Calculated properties

With r²SCAN+rVV10, we obtain for the reaction Si-O + HBr → Si-Br + H-O of one molecule with one Si-O bond in Si28B6P4O75 glass (a borophosphosilicate with Si, B and P in the atomic proportions 14:3:2) (after reaction at a typical 1.63 Å bond between the Si under attack (4 O neighbors) and the leaving O (2 Si neighbors, bond angle 141°)) (remark: the glass is a bond-switching model) a Bader charge on Si at the site of attack of 3.14 e, a QTAIM charge of the leaving O atom of -1.47 e, an atoms-in-molecules (AIM) net charge of the molecule's bromine of -0.68 e and a Bader charge on the transferred H atom of 0.65 e.

With r²SCAN + T-matrix and Boltzmann transport, we obtain for Br on Si's site in diamond cubic Si (Fd-3m) (charge +2, 1 unpaired electron, no free-carrier scattering, 1e20 defects/cm³) (remark: this method missed its lab check on dopants that give free carriers; leaves out scattering by the defect's spin or reorientation; rough, as an atom is too loosely held to be harmonic) an average phonon-defect relaxation rate 1/τ at 1 THz, force-constant change only of 0.81 ns⁻¹, an average phonon-defect relaxation rate 1/τ at 1.5 THz, force-constant change only of 5.5 ns⁻¹, an average phonon-defect relaxation rate 1/τ at 2 THz, force-constant change only of 37 ns⁻¹, an average phonon-defect relaxation rate 1/τ at 3 THz, force-constant change only of 83 ns⁻¹, an average phonon-defect relaxation rate 1/τ at 4 THz, force-constant change only of 160 ns⁻¹ and an average phonon-defect relaxation rate 1/τ at 6 THz, force-constant change only of 89 ns⁻¹.

With HSE, we obtain for the Na(In) defect in InP (charge -1, spin 1/2, about C3v symmetry, nucleus: Na with 4 P at 2.66 to 2.79 Å, part of the defect, 2.79 Å from the atom with the most spin) (remark: the isotropic part lacks core polarization) an isotropic hyperfine constant A_iso of ²³Na of 1.81 MHz and an anisotropic ²³Na hyperfine constant b (A∥ = a + 2b) of 6.88 MHz.

Calculations on the reaction Sn(OCH3)3* + F* → Sn vacancy + SnF(OCH3)3(g) at a top Sn atom (originally bonded to 5 O and 1 F) on SnO2(110) (rutile, fluorinated, F coverage 9.3 nm⁻²) (1.29 nm² surface cell) with r²SCAN+rVV10 (remark: not checked against measurements; a state may be metastable; sensitive to the slab's thickness; the last uptake includes an O atom's return to its site) yield a desorption energy of the etching product of 3.59 eV.

With ωB97M-V//ωB97X-D3(BJ), we obtain for the gas-phase ligand exchange GeH2(CH2CH3)2 + Zn(C2H5)2 → GeH(CH2CH3)3 + ZnH(C2H5) (remark: not checked against measurements) an enthalpy change from reactants to products at 298 K of -16.7 kJ/mol, a ΔG_rxn (100 °C, 1 bar) of -10.9 kJ/mol, a ΔG_rxn (200 °C, 1 bar) of -9.7 kJ/mol, a ΔG_rxn (300 °C, 1 bar) of -8.5 kJ/mol and a ΔG_rxn (400 °C, 1 bar) of -7.5 kJ/mol.

With PBEsol (partly with r²SCAN force constants) + T-matrix, we obtain for the Ru(In) defect in cubic In2O3 (S6 In site, charge state +2, 3 unpaired e⁻) (remark: not checked against measurements; the defect's scattering is probably a little low; a charged defect's resonance can depend on the cell's size; leaves out scattering by the defect's spin or reorientation; the change in the bonds probably reaches beyond the atoms calculated) a first (lowest) phonon-scattering resonance frequency, from phase shifts, whether sharp or broad of 3.6 THz.

Calculations on the etch step *GaCl + Cl2(g) → *GaCl-Cl + Cl (on 1 P), where Cl is shared with Ga (Cl2 splitting its Cl-Cl bond; once the site has reacted with 1 Cl2) on bare (110) surface of GaP (1.25 nm² surface cell) with r²SCAN+rVV10 (remark: not checked against measurements) yield a reactant adsorption energy (negative if bound) of -0.60 eV and a ΔE_rxn from isolated reactants to product of -2.17 eV.

With r²SCAN with a full core hole, we obtain for an O atom (neighbours Ga at 1.81 Å (which has 4 O), Zn at 1.96 Å (4 O), Zn at 2.08 Å (5 O)) in amorphous gallium zinc oxide with an atomic Ga:Zn ratio of 1:5 (sample from quench run 6, no defects, structurally rearranged to lower energy, line broadening of 1 eV, absolute energy scale set by the measured peak of ZnO) (remark: not checked against measurements; a learned potential made the glass) an absolute height of the 1st of 2 peaks in the oxygen K-edge absorption spectrum of 1.08 Mb and a peak absorption cross section at the oxygen K edge (2nd peak out of 2) of 0.48 Mb.

With r²SCAN on HSE06 geometries, we obtain for Y on Al's site next to Zr on Al's site in wurtzite AlN (P63mc) (charge -1, spin 1, about Cs symmetry, nucleus: Y with 5 N at 2.18 to 2.87 Å, part of the defect, 2.89 Å from the atom with the most spin) (remark: hardly checked against measurements for such a metal; sensitive to the k-mesh; the orbital term is left out, and may be large; the isotropic part lacks core polarization) a ⁸⁹Y isotropic hyperfine coupling constant of -7.08 MHz and an anisotropic ⁸⁹Y hyperfine parameter b (A∥ = a + 2b) of 2.67 MHz.

Calculations on the band of the Si-O stretch of OH bonded to Si (the lower in wavenumber of 2 such; one mode per cell) at the reacting site before the step O-Mo(NMe2)3* → O-MoH(NMe2)2* + MeN=CH2 (earlier: Mo(NMe2)4 binds at O-H and loses NMe2 as HNMe2) on α-cristobalite SiO2(101) surface with 4.9 single silanol groups per nm² (cell area 1.6 nm²) with GGA-PBEsol (remark: not checked against measurements) yield an infrared intensity I_⊥ (per cell, field perpendicular to the surface plane) of 19 km/mol.

Calculations on the reaction CH3CH2I* → CH3CHI* + H* on Ir(111) precovered with 3.1 acac per nm² (1.61 nm² cell, acac: acetylacetonate) with r²SCAN+rVV10//rev-vdW-DF2 (remark: the same calculation in rev-vdW-DF2 missed its lab check on clean surfaces' barriers; the layer rearranges into a higher form than its reference, and a lower one may exist; the layer rearranges into a lower form than its reference; the layer has a lower arrangement that the search missed; the search may have missed a lower arrangement of the layer) yield a reverse barrier referenced to the products adsorbed separately of 1.43 eV.

With PW6B95-D3(BJ)//ωB97X-D3(BJ), we obtain for an intermediate in the gas-phase exchange of ligands between MoBr4 and AlI3 to give MoBr3I and AlBrI2 (triplet spin state, new bonds formed and old bonds not yet broken) (remark: not checked against measurements) a ΔH_298 with respect to the isolated reactants of -83.9 kJ/mol.

With r²SCAN+rVV10, we obtain for Ho-doped antipolar orthorhombic Pbca ZrO2 with 6.25% Ho on the cation sites and 1.56% charge-compensating O vacancies on the O sites (fully relaxed Zr30Ho2O63 supercell, one special quasi-random structure) an average volume per cation of 34.01 Å^3.

With r²SCAN, we obtain for polar orthorhombic (Pca21) ZrO2 with In on 6.25% of the cation sites and compensating vacancies on 1.56% of the O sites (in-plane lattice fixed to the polar phase's (001) plane at -2% biaxial strain, most stable orientation of this phase, one Zr30In2O63 special quasirandom structure) (remark: not checked against measurements) a min(a_pc, b_pc, c_pc) of 4.978 angstrom, an intermediate pseudocubic lattice constant of 5.180 angstrom and a longest pseudocubic lattice parameter of 5.308 angstrom.

With r²SCAN+rVV10, we obtain for polar orthorhombic (Pca21) HfO2 with Gd on 6.25% of the cation sites and compensating vacancies on 1.56% of the O sites (in-plane lattice fixed to the polar phase's (111) plane at 0% biaxial strain, most stable orientation of this phase, one Hf30Gd2O63 special quasirandom structure) an average Bader charge of Gd of 2.20 e, an average Bader charge of Hf of 2.73 e and an average Bader charge of O of -1.37 e.

With r²SCAN+rVV10, we obtain for the reaction Hf-O + H2 → Hf-H + H-O of one molecule with one Hf-O bond in amorphous HfAl2O5 (at one 2 Å bond picked as typical, with the attacked Hf bonded to 7 O, and the leaving O to 1 Al and 2 Hf at angles of 103° and 121° to the bond) (remark: this method missed its lab check on reaction energies; a learned potential made the glass; the search is unsure in glasses with a metal; the attacked bond doesn't fully break) a ΔG of reaction at 25 °C, 1 bar per gas of 2.18 eV, a ΔG of reaction at 400 °C, 1 bar per gas of 2.68 eV and a ΔG of reaction at 900 °C, 1 bar per gas of 3.34 eV.

With r²SCAN with half a core hole, we obtain for an O atom (neighbours Ga at 1.87 Å (which has 4 O), Ga at 1.93 Å (4 O), In at 2.13 Å (6 O); 1.46 Å from the defect) at an O vacancy (charge +2; the missing O was bonded to 1 In and 2 Ga; nearest metals Ga at 1.7 Å, In at 2.4 Å, Ga at 2.9 Å, Ga at 3.0 Å and In at 3.4 Å) in a-InGaZnO (In:Ga:Zn = 3:2:1) (smeared by 1 eV, energy axis anchored to the peak position measured for ZnO) (remark: such values missed their lab check; a learned potential made the glass; includes a lasting rearrangement of the glass) an O K-edge absorption threshold (taken at a cross-section of 0.25 Mb) of 532.23 eV, an absorption-weighted mean photon energy ⟨E⟩ at the O K edge from 528 to 548 eV of 538.56 eV and an energy of the absorption maximum in the single-peaked O K-edge spectrum of 534.9 eV.

With PBEsol on rescaled r²SCAN geometries, we obtain for one additional S atom incorporated in an amorphous W2N matrix (avg. over cells, w/o ZPE) (remark: not checked against measurements; a site's energy may be too low, if the glass itself settled; the glass itself settled at a saddle, which makes this unsure; a cell of the glass isn't fully settled; the settled glass's own saddles weren't calculated, which makes the barrier unsure; a most stable site has a host atom moved to another place, and a lower one may have been missed; an unconverged hop may be higher; leaves out a cell with no converged saddle; for H in metallic glasses such barriers are mostly above the measured ones; a learned potential made the glass) a diffusion barrier of 3.65 eV.

Calculations on the reaction Ti(CH3)2Cp2(g) + 5 Al(CH3)3(g) + 17/2 H2(g) → Al3Ti(s) + 2 AlCp(g) + 17 CH4(g) with RPBE//rev-vdW-DF2 (remark: this method missed its lab check, putting depositions too far uphill) yield an electronic energy change of the reaction, ΔE of -10.97 eV, a free energy change of the reaction at 200 °C, 1 bar of each gas of -11.11 eV, a free energy change of the reaction at 300 °C, 1 bar of each gas of -11.41 eV and a free energy change of the reaction at 400 °C, 1 bar of each gas of -11.64 eV.

Calculations on a Ge dangling bond (backed by three Ge) with P in place of the Ge near the interface of GeO2 on Ge(001) (0.8 Å into the Ge from interface 1) with HISS (remark: one site in one model; shallow levels aren't counted) yield a most stable charge state over the full Ge bandgap of 0.00 e.

With r²SCAN+rVV10, we obtain for the clean Ag(100) surface after uptake of 18.1 O atoms/nm² (1.33 nm² surface cell) (remark: a rebuilt layer, which a real surface needn't reach; from a provisional projection; the slab may be too thin) an average per-bond O–Ag ICOHP of introduced oxygen (coordinated by 5 Ag, at least one exceeding its height by more than 0.6 Å) of -1.55 eV and an average order of the O–Ag bonds as given by ICOBI for introduced oxygen (coordinated by 5 Ag, at least one exceeding its height by more than 0.6 Å) of 0.23.

Calculations on an O atom (bonded to 3 In; 3.82 Å from the defect) at interstitial H (charge -1; as H on metal; nearest metals In at 1.8 Å, In at 1.9 Å, In at 3.0 Å, In at 3.1 Å and In at 3.1 Å) in amorphous In-Ga oxide (In:Ga = 3:1) with LAK on r²SCAN geometries (remark: such values missed their lab check; a learned potential made the glass; usually not the lowest form at this charge) yield an electric quadrupole coupling constant C_Q of the O-17 nucleus of 4.11 MHz.

With optB88-vdW//rev-vdW-DF2, we obtain for adsorbed SiH4 on the Ni-terminated δ-phase Ni2Si(100) slab (lattice parameters b < a < c) with a preadsorbed Si coverage of 13.4 nm⁻² (surface cell area 1.05 nm²) (remark: the same calculation in rev-vdW-DF2 missed its lab check on clean surfaces; it binds differently on the clean surface) an adsorption energy relative to that on the clean surface (positive = destabilized) of 1.21 eV.

With r²SCAN+rVV10, we obtain for a shorted capacitor of polar (Pca21) ZrO2 (111) between Ru(0001) electrodes (6 cation planes thick, hcp Ru strained to fit the film, abrupt single-domain model, polarization counted from cubic fluorite, with 1/2 O removed for each outermost cation at its top interface, polarized toward the top interface, planes counted from the interface that the polarization points away from) (remark: not checked against measurements) a layer-resolved density of states at E_F for cation layer 1 of 0.097 per eV per cation, a layer-resolved density of states at E_F for cation layer 2 of 0.0053 per eV per cation, a layer-resolved density of states at E_F for cation layer 3 of 0.00034 per eV per cation, a layer-resolved density of states at E_F for cation layer 4 of 0.00039 per eV per cation, a layer-resolved density of states at E_F for cation layer 5 of 0.0086 per eV per cation and a layer-resolved density of states at E_F for cation layer 6 of 0.17 per eV per cation.

Calculations on the AbBcA BaCcB configuration of double-layer In2S3 (α-In2Se3 structure type, outer cations tetrahedral, inner cations octahedral) (biaxially strained by -2%, stacking written from the bottom layer up, anion sites capitalized) with rev-vdW-DF2 (remark: not checked against measurements; a layer's own planes slip at some shifts, so it may keep its form only by symmetry) yield a vacuum-aligned VBM (upper-side vacuum) of -5.580 eV and a conduction band minimum relative to the top vacuum level of -4.579 eV.

Calculations on Sn at the Σ9 symmetric tilt GB in bcc Mo with boundary plane (221) and tilt axis [1-10] (dopant on Mo site, 3.36 dopant atoms/nm²) with PBEsol + Landauer transport (remark: the same calculation in r2SCAN missed its lab check on pure metals' clean boundaries; may not be converged) yield an impurity-induced excess boundary resistance (resistance × area) of 0.2 fΩ m², a specific resistance of 1.05 fΩ m², a mean electron reflection probability of 56.4 % and a ballistic Landauer conductance per unit area of 0.5394 ×10¹⁵ S/m².

Calculations on SiGe (space group F-43m) doped with Se to 1.5×10²¹ cm⁻³ (6.25% substitution of Si) (ordered alloy at its undoped r2SCAN lattice constants, regularly spaced neutral dopants with local -43m symmetry, without spin-orbit effects) with r²SCAN (remark: not checked against measurements; its carriers are neither clearly free nor bound) yield a calculated average energy of the dopant-induced band in the gap above E_v of 0.81 eV, a calculated bottom of the impurity band in the band gap, measured from the valence band maximum of 0.27 eV, a calculated highest energy of the in-gap dopant band relative to the VB edge of 1.01 eV, a proportion of in-gap impurity band states occupied by electrons of 97 %, a weight of the in-gap impurity states on the Se site of 12 % and a degree of localisation of the in-gap impurity band on the atoms neighbouring Se of 43 %.

With PBEsol with a finer k-mesh on r²SCAN+rVV10 geometries, we obtain for a Pca2_1 Hf0.5Zr0.5O2(001) ferroelectric capacitor with Si-terminated CoSi2(001) electrodes under short-circuit boundary conditions (8 cation planes thick, ordered alloy, fluorite-type CoSi2 strained to fit the film, abrupt single-domain model, polarization counted from cubic fluorite, with 1/2 O removed and 1/2 N added for each outermost cation at its top interface, polarized toward the top interface) (remark: the same calculation in HSE06 missed its lab check; the electrode is strained by up to 5.1%) an electron SBH at the interface on the tail side of the polarization vector of 1.34 eV, an electron SBH at the interface on the head side of the polarization vector of 1.79 eV, a hole SBH at the interface on the tail side of the polarization vector of 2.68 eV and a hole barrier height for polarization directed toward the interface of 2.23 eV.

Calculations on the reaction Ni(iPr-amd)2* → Ni(iPr-amd)* + iPr-amd* on Al/Ni-terminated NiAl(110) precovered with 21.9 Ni per nm² (1.64 nm² cell, iPr-amd: N,N'-diisopropylacetamidinate) with harmonic transition-state theory on RPBE//rev-vdW-DF2 (remark: the barrier may be far too high, as the path may not begin at the reactant's lowest pose; the surface itself rearranges; may include the slab's own magnetism; the program warned about an electronic state; may be too fast, as any rise to the separated fragments isn't counted) yield a base-10 logarithm of the reactive sticking coefficient at 300 °C of -3.5.

With TASK on r²SCAN geometries, we obtain for Mn-doped InP (F-43m, 6.1×10²⁰ cm⁻³, 3.12% of In sites substituted) (neutral dopants in periodic images, cell of undoped host at r2SCAN+rVV10, -43m, no SOC) (remark: not checked against measurements) a doping-induced shift of the lowest level of the split valence band edge (majority spin) of -0.537 eV, a spectral wt. (lowest VB-edge sublevel, maj. spin) of 13 %, a doping-induced shift of the second-lowest level of the split valence band edge (majority spin) of 0.220 eV and a host VBM character of the second-lowest VBM-derived majority-spin level of 85 %.

Calculations on an ordered monolayer of the phosphonic acid C8H19O3P (R-PO(OH)2 → RPO3H* + H*, R = octyl, H* on a surface anion) on bare β-Ga2O3(010) with r²SCAN+rVV10 on rev-vdW-DF2 geometries (remark: not checked against measurements; the uncoated surface has a lower, rebuilt form; a small difference, which magnifies errors; at one density or more, protons moved, so the layer isn't quite the equation's product; at one density or more, includes a rearrangement of the surface) yield a reaction energy per additional molecule as coverage goes from 1.46 to 2.91 nm⁻² (negative if favourable) of -4.0 eV and a reaction energy per additional molecule as coverage goes from 2.91 to 4.37 nm⁻² (negative if favourable) of -2.9 eV.

Calculations on the reaction Si-C + HCl → Si-Cl + H-C of one molecule with one Si-C bond in a-SiOCN (11 at.% H, Si40O40N18C10H14 supercell) (at one 2.03 Å bond picked for a low transition state, with the attacked Si bonded to 1 O, 1 N and 2 C, and the leaving C to 4 Si at angles of 99°, 115° and 116° to the bond, before the molecule comes) with r²SCAN+rVV10 (remark: the glass is a bond-switching model) yield a Bader charge on Si at the site of attack of 2.93 e and a QTAIM charge of the leaving C atom of -2.69 e.